Formula  Space group  Method  Remark  Result
Fe2CoNi  R3m  MACE-MPA-0 (machine-learned potential)  doubtful: the cell is unstable against strain in DFT  G_H 38.60 GPa; E_Hill 106.8 GPa; second-order elastic constant C11 256.5 GPa; second-order elastic constant C12 109.1 GPa; second-order elastic constant C13 82.87 GPa; second-order elastic constant C33 307.4 GPa
rock-salt InSe  Fm-3m  MACE-MPA-0 (machine-learned potential)  -  G_H 16.20 GPa; E_Hill 42.02 GPa; second-order elastic constant C11 69.11 GPa; second-order elastic constant C12 17.16 GPa; second-order elastic constant C44 11.70 GPa; Poisson's ratio from the Hill-averaged bulk and shear moduli 0.297
La3YNi4O10  Pm  DFT (PBEsol)  -  G_H 60.46 GPa; E_Hill 159.4 GPa; highest Γ-point phonon frequency of the simulation cell 599.2 cm⁻¹; ΔH_mix relative to La2Ni2O5 (P42/m) and Y2Ni2O5 (P42/m) 6.328 meV atom⁻¹; Poisson's ratio from the Hill-averaged bulk and shear moduli 0.318; aggregate compressional wave velocity V_P 5.821 km/s
Al2Ga3P2As3  Cm  PET-OMAD-S+D3(BJ) (machine-learned potential)  -  G_H 39.59 GPa; E_Hill 101.3 GPa; highest Γ-point phonon frequency of the simulation cell 440.7 cm⁻¹; ΔH_mix relative to Al5P2As3 (Imm2) and Ga5P2As3 (Imm2) 2.233 meV atom⁻¹; Poisson's ratio from the Hill-averaged bulk and shear moduli 0.279; Vickers hardness (empirical model) 5.978 GPa
ScZr4Co5  P4/mmm  MACE-MPA-0 (machine-learned potential)  -  G_H 41.14 GPa; E_Hill 111.1 GPa; second-order elastic constant C11 192.1 GPa; second-order elastic constant C12 91.06 GPa; second-order elastic constant C13 88.99 GPa; second-order elastic constant C33 193.5 GPa
Sc2NbB6  P6/mmm  SevenNet-0 (machine-learned potential)  -  G_H 78.99 GPa; E_Hill 210.1 GPa; second-order elastic constant C11 313.2 GPa; second-order elastic constant C12 144.8 GPa; second-order elastic constant C13 152.3 GPa; second-order elastic constant C33 325.3 GPa
ZrTi2Nb6  C2/m  PET-MAD-S 1.6 (machine-learned potential)  -  G_H 18.03 GPa; E_Hill 51.40 GPa; Poisson's ratio from the Hill-averaged bulk and shear moduli 0.425; aggregate compressional wave velocity V_P 4.312 km/s; v_t (polycrystal) 1.556 km/s; Debye temperature from elastic constants 199.2 K
VMn2As  Fm-3m  PET-OMat-S (machine-learned potential)  -  G_H 87.16 GPa; E_Hill 231.9 GPa; second-order elastic constant C11 360.1 GPa; second-order elastic constant C12 161.4 GPa; second-order elastic constant C44 79.88 GPa; Poisson's ratio from the Hill-averaged bulk and shear moduli 0.330
Nb3VB4  Pc  PET-OMat-S (machine-learned potential)  -  G_H 192.2 GPa; E_Hill 463.0 GPa; highest Γ-point phonon frequency of the simulation cell 631.8 cm⁻¹; ΔH_mix relative to VB (I41/amd) and NbB (I41/amd) 46.65 meV atom⁻¹; Poisson's ratio from the Hill-averaged bulk and shear moduli 0.204; aggregate compressional wave velocity V_P 8.583 km/s
InAlS2  Pnma  rVV10  -  G_H 12.44 GPa; E_Hill 31.79 GPa; Poisson's ratio from the Hill-averaged bulk and shear moduli 0.278
Ca2SiTe4  Cmmm  PET-OMat-S (machine-learned potential)  -  G_H 15.54 GPa; E_Hill 39.27 GPa; highest Γ-point phonon frequency of the simulation cell 279.6 cm⁻¹; Poisson's ratio from the Hill-averaged bulk and shear moduli 0.264; aggregate compressional wave velocity V_P 3.379 km/s; v_t (polycrystal) 1.915 km/s
Cs3RbMg4P4  I4mm  PET-OMat-S (machine-learned potential)  -  G_H 16.96 GPa; E_Hill 40.34 GPa; highest Γ-point phonon frequency of the simulation cell 323.6 cm⁻¹; ΔH_mix relative to CsMgP (P4/nmm) and RbMgP (P4/nmm) 1.984 meV atom⁻¹; Poisson's ratio from the Hill-averaged bulk and shear moduli 0.190; aggregate compressional wave velocity V_P 3.664 km/s
Nb4Mo2SiGe3  Amm2  PET-OMat-S (machine-learned potential)  -  G_H 91.64 GPa; E_Hill 235.8 GPa; highest Γ-point phonon frequency of the simulation cell 395.5 cm⁻¹; ΔH_mix relative to Nb2MoSi2 (P4/mbm) and Nb2MoGe2 (P4/mbm) 0.811 meV atom⁻¹; Poisson's ratio from the Hill-averaged bulk and shear moduli 0.287; aggregate compressional wave velocity V_P 6.093 km/s
Ir2AuSi2  I4/mmm  PET-OMAD-S (machine-learned potential)  -  G_H 77.67 GPa; E_Hill 206.7 GPa; second-order elastic constant C11 253.7 GPa; second-order elastic constant C12 206.9 GPa; second-order elastic constant C13 133.7 GPa; second-order elastic constant C33 381.4 GPa
MgLa2Zn  Fm-3m  PET-MAD-S 1.6 (machine-learned potential)  -  G_H 10.54 GPa; E_Hill 28.71 GPa; second-order elastic constant C11 39.17 GPa; second-order elastic constant C12 32.43 GPa; second-order elastic constant C44 21.52 GPa; Poisson's ratio from the Hill-averaged bulk and shear moduli 0.362
RbAuS2  P4/mbm  DFT (PBEsol)  -  G_H 13.18 GPa; E_Hill 33.89 GPa; second-order elastic constant C11 35.17 GPa; second-order elastic constant C12 14.25 GPa; second-order elastic constant C13 12.94 GPa
Cd2AgInS4  Cm  DFT (PBEsol)  -  G_H 16.32 GPa; E_Hill 44.85 GPa; Poisson's ratio from the Hill-averaged bulk and shear moduli 0.374; aggregate compressional wave velocity V_P 4.070 km/s; v_t (polycrystal) 1.823 km/s; Debye temperature from elastic constants 211.3 K
RbK2TiCl6  R-3  PET-OMat-S (machine-learned potential)  -  G_H 6.08 GPa; E_Hill 16.16 GPa; second-order elastic constant C11 25.58 GPa; second-order elastic constant C12 13.28 GPa; second-order elastic constant C13 9.61 GPa; second-order elastic constant C33 25.20 GPa
HfZrN2  C2/m  SevenNet-0 (machine-learned potential)  -  G_H 106.6 GPa; E_Hill 281.1 GPa; Poisson's ratio from the Hill-averaged bulk and shear moduli 0.319; aggregate compressional wave velocity V_P 6.233 km/s; v_t (polycrystal) 3.216 km/s; Debye temperature from elastic constants 468.3 K
LaAlWO6  P312  PET-OMat-S (machine-learned potential)  -  G_H 54.62 GPa; E_Hill 144.9 GPa; second-order elastic constant C11 261.5 GPa; second-order elastic constant C12 114.7 GPa; second-order elastic constant C13 88.86 GPa; second-order elastic constant C33 177.0 GPa
Ta2NbMo13  P4/mmm  DFT (PBEsol)  -  G_H 124.8 GPa; E_Hill 323.9 GPa; ΔH_mix relative to Nb3Mo13 (Pm-3m) and Ta3Mo13 (Pm-3m) -0.174 meV atom⁻¹; Poisson's ratio from the Hill-averaged bulk and shear moduli 0.298; aggregate compressional wave velocity V_P 6.199 km/s; v_t (polycrystal) 3.328 km/s
Sc3MnNi6Cu6  R3  PET-OMat-S (machine-learned potential)  -  G_H 25.86 GPa; E_Hill 72.23 GPa; highest Γ-point phonon frequency of the simulation cell 289.6 cm⁻¹; ΔH_mix relative to Sc2Ni3Cu3 (R32) and Mn2Ni3Cu3 (R32) -3.750 meV atom⁻¹; Poisson's ratio from the Hill-averaged bulk and shear moduli 0.397; aggregate compressional wave velocity V_P 4.576 km/s
In4Bi3SbS8  R-3m  MACE-MPA-0 (machine-learned potential)  -  G_H 19.28 GPa; E_Hill 52.88 GPa; second-order elastic constant C11 94.38 GPa; second-order elastic constant C12 53.17 GPa; second-order elastic constant C13 35.62 GPa; second-order elastic constant C33 197.4 GPa
Ca2AlCrF10  P-1  SevenNet-0+D3(BJ) (machine-learned potential)  -  G_H 31.52 GPa; E_Hill 78.82 GPa; highest Γ-point phonon frequency of the simulation cell 663.7 cm⁻¹; ΔH_mix relative to CaCrF5 (C2/c) and CaAlF5 (C2/c) -1.877 meV atom⁻¹; Poisson's ratio from the Hill-averaged bulk and shear moduli 0.250; aggregate compressional wave velocity V_P 5.634 km/s
CsVN2  Fd-3m  vdW-DF-cx  -  G_H 44.85 GPa; E_Hill 118.7 GPa; Poisson's ratio from the Hill-averaged bulk and shear moduli 0.323; aggregate compressional wave velocity V_P 5.923 km/s; v_t (polycrystal) 3.030 km/s; Debye temperature from elastic constants 385.6 K
V7W6  R-3m  PET-OMat-S (machine-learned potential)  -  G_H 87.33 GPa; E_Hill 232.8 GPa; second-order elastic constant C11 353.5 GPa; second-order elastic constant C12 170.2 GPa; second-order elastic constant C13 170.4 GPa; second-order elastic constant C33 358.8 GPa
Zr2Sn2SSe7  P3m1  PET-OMAD-S+D3(BJ) (machine-learned potential)  -  G_H 26.58 GPa; E_Hill 66.19 GPa; second-order elastic constant C11 111.2 GPa; second-order elastic constant C12 31.31 GPa; second-order elastic constant C13 19.91 GPa; second-order elastic constant C33 53.08 GPa
Zr4FeRu3Co16  P-43m  MACE-MPA-0 (machine-learned potential)  -  G_H 72.93 GPa; E_Hill 192.4 GPa; highest Γ-point phonon frequency of the simulation cell 275.5 cm⁻¹; ΔH_mix relative to ZrFeCo4 (F-43m) and ZrRuCo4 (F-43m) 3.080 meV atom⁻¹; Poisson's ratio from the Hill-averaged bulk and shear moduli 0.319; aggregate compressional wave velocity V_P 5.559 km/s
TiCu2Ge  P4/mmm  SevenNet-l3i5 (machine-learned potential)  -  G_H 43.07 GPa; E_Hill 116.0 GPa; second-order elastic constant C11 177.5 GPa; second-order elastic constant C12 131.3 GPa; second-order elastic constant C13 95.52 GPa; second-order elastic constant C33 151.3 GPa
BaPdNiZn  R3m  SevenNet-0 (machine-learned potential)  -  G_H 19.64 GPa; E_Hill 52.09 GPa; second-order elastic constant C11 107.5 GPa; second-order elastic constant C12 52.44 GPa; second-order elastic constant C13 22.88 GPa; second-order elastic constant C33 64.36 GPa
Pt6In8Si  R-3  MACE-MPA-0 (machine-learned potential)  -  G_H 34.29 GPa; E_Hill 92.60 GPa; second-order elastic constant C11 147.8 GPa; second-order elastic constant C12 83.51 GPa; second-order elastic constant C13 81.44 GPa; second-order elastic constant C33 140.7 GPa
La3Al2Ga2  Immm  PET-MAD-S 1.6 (machine-learned potential)  -  G_H 22.94 GPa; E_Hill 59.52 GPa; highest Γ-point phonon frequency of the simulation cell 264.2 cm⁻¹; ΔH_mix relative to La3Ga4 (Immm) and La3Al4 (Immm) 3.468 meV atom⁻¹; Poisson's ratio from the Hill-averaged bulk and shear moduli 0.297; aggregate compressional wave velocity V_P 3.822 km/s